ωB97M-V/SMD//B3LYP-D4 predicts that F⁻-induced Ge–H bond scission in the SiGe model cluster Ge(SiH$_{3}$)F$_{2}$–H in water (microsolvated by 3 extra waters, 1 mol/L etchant, associative route) (remark: this method missed its lab check; no saddle was found, so a constrained structure stands in for it) has an electronic energy of the first transition state (Ge-F bond formation) relative to the separated reactants of -29.7 kJ/mol.
RPBE//rev-vdW-DF2 gives rhombohedral Zn$_{7}$Nb$_{6}$ (space group R$\bar{3}$m) (remark: not checked against measurements) a Δ$_{f}$H at T = 298 K within the harmonic approximation of -0.123 eV per atom.
r2SCAN molecular dynamics predicts that a primary knock-on germanium atom in cubic ordered Si$_{0.5}$Ge$_{0.5}$ (space group F$\bar{4}$3m) (PKA bonded to 4 Si, 144-atom supercell, T = 0 K, recoil about 3° off [100] and 52° from the direction to a bonded neighbor, impact parameter 1.8 Å with the Si atom 4.2 Å ahead) has a peak kinetic energy of any non-PKA atom (6.91 eV recoil) of 0.7 eV, a peak kinetic energy of any non-PKA atom (8.29 eV recoil) of 1.0 eV, a peak kinetic energy of any non-PKA atom (9.95 eV recoil) of 1.0 eV, a peak kinetic energy of any non-PKA atom (11.9 eV recoil) of 1.0 eV, a peak kinetic energy of any non-PKA atom (14.3 eV recoil) of 2.0 eV and a peak kinetic energy of any non-PKA atom (15.7 eV recoil) of 3.0 eV.
r2SCAN on HSE06 geometries predicts that Mn on Hf's site in monoclinic HfO2 (space group P21/c) (charge +1, spin 2, about C1 symmetry, nucleus: O with 1 Mn at 1.84 Å and 2 Hf at 2.09 to 2.15 Å, 1.84 Å from the atom with the most spin) (remark: the ground state is unsure) has an eQV_zz/h at the ¹⁷O nucleus of -4.50 MHz and a spin density integrated over the atom's Voronoi cell of 0.049 electrons.
r²SCAN gives an O atom (bonded to 3 Ga; 3.06 Å from the defect) at an O vacancy (charge 0; the missing O was bonded to 1 In, 1 Ga and 2 Zn; nearest metals In at 1.9 Å, Zn at 2.0 Å, Zn at 2.2 Å, Ga at 2.3 Å and Zn at 3.6 Å) in amorphous InGaZnO4 of low density (5.53 g/cm³) (remark: not checked against measurements; a learned potential made the glass; with the core hole its sign may differ) an initial-state O 1s core-level binding energy shift relative to the O average in the defect-free film of 0.37 eV and an initial-state chemical shift of the O 1s XPS binding energy from the same atom's defect-free value of 0.18 eV.
ωB97M-V without VV10//ωB97X-D3(BJ) predicts that gaseous InCl3(NHMe2) (name: trichloro(dimethylamine)indium) (remark: not checked against measurements) has a mean static electronic polarizability ⟨α⟩ of 16.5 Å³.
r²SCAN gives a Zn atom (bonded to 3 O; to 4 O without the defect; 1.94 Å from the defect) at an O vacancy (charge 0; the missing O was bonded to 4 Zn; nearest metals Zn at 1.7 Å, Zn at 1.9 Å, Zn at 1.9 Å, Zn at 3.0 Å and In at 3.4 Å) in non-crystalline In–Ga–Zn oxide with [In]:[Ga]:[Zn] = 1:1:4 (remark: not checked against measurements; a learned potential made the glass; with the core hole its sign may differ) an initial-state Zn 1s core-level binding energy shift relative to the Zn average in the defect-free film of 0.58 eV and an initial-state chemical shift of the Zn 1s XPS binding energy from the same atom's defect-free value of 0.64 eV.
r2SCAN-D4/SMD//B3LYP-D4 gives H$_{3}$O⁺-assisted cleavage of the Si–N bond by HF in water for the Si(NH$_{2}$)$_{3}$-NHCH$_{3}$ cluster model of SiCN (associative route in 1 M pre-associated etchant with 3 extra explicit solvent waters) (remark: this method missed its lab check) a Gibbs energy change ΔG for forming the prereaction complex from the separated reactants at 25 °C of -58.6 kJ/mol, a Gibbs free energy of the first transition state (Si-O bond formation) relative to the separated reactants at 25 °C of -38.0 kJ/mol, a free-energy difference at 25 °C (first intermediate, an adduct, minus separated reactants) of -87.8 kJ/mol, a G$_{rel}$ of the 2nd TS (3 H transfers, T = 25 °C, zero at isolated reactants) of -81.1 kJ/mol, a Gibbs free energy of the second intermediate (adduct) relative to the separated reactants at 25 °C of -106.4 kJ/mol and a ΔG‡ of TS3 (step with 2 H transfers) with respect to the separated reactants at 25 °C of -106.2 kJ/mol.
r2SCAN ΔSCF on r2SCAN+rVV10 geometries predicts that a Cl atom (in Cl2Zr; bonded to Zr; one of 2 alike) of reacted ZrCl4 (split into Cl2Zr (on Si) and 2 × Cl (on Si)) on bare Si(100), with buckled dimers (p(2×2)) (coverage 0.85 per nm²) (remark: not checked against measurements; other products may be lower) has a ΔBE(Cl 2p3/2) vs. Cl bonded to Zr in ZrCl$_{4}$(g) of -2.13 eV, an initial-state contribution to the chlorine 2p3/2 chemical shift from chlorine bonded to zirconium in ZrCl$_{4}$ vapour of -0.40 eV and an electronic relaxation part of the chlorine 2p3/2 XPS shift, referenced to Cl attached to Zr in ZrCl$_{4}$ vapour of -1.73 eV.
r2SCAN-D4//PBE0-D3(BJ) gives the gas-phase reaction B(OtBu)3 → B(OH)(OtBu)2 + Me2C=CH2 (remark: not checked against measurements) an enthalpy change of the reaction at 298 K of 59.5 kJ/mol.
r²SCAN predicts that an O atom (bonded to 1 In and 2 Zn; to 1 In, 1 Ga and 2 Zn without the defect; 2.49 Å from the defect) at an O vacancy holding two H (charge +2; as one H on metal and a hydroxyl; the missing O was bonded to 2 In, 1 Ga and 1 Zn; nearest metals Zn at 2.0 Å, Ga at 2.1 Å, In at 2.5 Å, In at 2.9 Å and Ga at 3.2 Å) in non-crystalline In–Ga–Zn oxide with [In]:[Ga]:[Zn] = 1:2:1 (remark: not checked against measurements; a learned potential made the glass; without the cell's charged background, about 0.2 eV higher per unit of positive charge; with the core hole its sign may differ) has an initial-state O 1s core-level binding energy shift relative to the O average in the defect-free film of -0.01 eV and an initial-state chemical shift of the O 1s XPS binding energy from the same atom's defect-free value of 0.04 eV.
r2SCAN+rVV10 gives CaHfO$_{3}$ crystallized in a perovskite lattice ((001) epitaxial film at a biaxial misfit strain of +2%, P21/m phase) (remark: not checked against measurements) a ΔE$_{strain}$ relative to the unstrained structure of 56.3 meV per formula unit and an in-plane stress (σ$_{xx}$ + σ$_{yy}$)/2 (tensile positive) of 7.0 GPa.
HSE06 predicts that Au on Pd's site in free-standing monolayer PdS2 (pentagonal) has a stable defect charge q (E$_{F}$ = midgap) of 0.00 e, a most positive stable charge state of 1 e and a lowest accessible stable charge state q of 0.00 e.
HSE06 on r2SCAN geometries gives 4H-SiC (P63mc) doped with boron to 1.0×10²¹ cm⁻³ (2.08% of the carbon sites) (periodically repeated neutral dopants, k site coordinated by 4 Si, r2SCAN lattice constants of the pristine host, site symmetry 3m, no SOC) (remark: not checked against measurements; another form is close in energy, and other methods may prefer it; its carriers are neither clearly free nor bound; the valence band edge is ill-defined) a computed average position of the spin-minority impurity-derived gap band with respect to the valence band top of 0.19 eV, a computed offset from the valence band maximum to the lower edge of the minority-spin in-gap dopant band of 0.03 eV, a computed upper edge of the minority-spin impurity band in the gap, measured from the valence band maximum of 0.40 eV, a filling fraction of the minority-spin dopant-induced band in the bandgap of 50 %, a B-projected weight of the in-gap impurity band (minority spin) of 19 % and an in-gap IB weight on the NN atoms of B (minority spin, ↓) of 18 %.
PBEsol ΔSCF on r2SCAN+rVV10 geometries gives a C atom (in C5H7O2; bonded to O and 2 C, and to Ru of the surface) of the adsorbed product of the step Cu(acac)2 → Cu(acac)* + acac* on uncovered (0001) face of ruthenium (coverage 0.99 × 10¹⁴ cm⁻²) (remark: its lab check passed, but had no case like this; the product may have lower forms) a binding energy of the C 1s photoemission line (zero at the Fermi level, calibrated using one measured line) of 286.04 eV.
RPBE + dilute-defect thermodynamics with r2SCAN vibrations predicts that a Ru monovacancy in tetragonal Al$_{3}$Ru$_{2}$ (space group I4/mmm) (remark: the same calculation in r2SCAN missed its lab check on diffusion in compounds; uses lower magnetic states in which it wasn't relaxed) has a log10 c$_{eq}$ (per lattice site) at 400 °C, stoichiometric composition of -13.7, a base-10 logarithm of the equilibrium number of defects per lattice site at 400 °C in off-stoichiometric material with 0.2 at.% excess aluminum of -7.1 and a base-10 logarithm of the equilibrium number of defects per lattice site at 400 °C in off-stoichiometric material with 0.2 at.% excess ruthenium of -20.1.